Computed values

According to r2SCAN meta-GGA, ScTa2(P2O7)3 (P21/c) has an electronic density of states at the Fermi level N(EF) of 0.13 per eV per atom.
At the r2SCAN meta-GGA level, Tl3NbO4 (Imm2) shows an atomic volume of 21.4 Å³/atom.
According to r2SCAN+rVV10, Cl6Cs2HgZn2 (P-1) has an absolute value of eQV_zz/h at the zinc nucleus of 16.6 MHz and a highest nuclear quadrupole resonance frequency of zinc of 4.55 MHz.
At the r2SCAN meta-GGA level, CdF6Rh (R-3) shows a magnetic moment per atom of 0.12 Bohr magnetons per atom.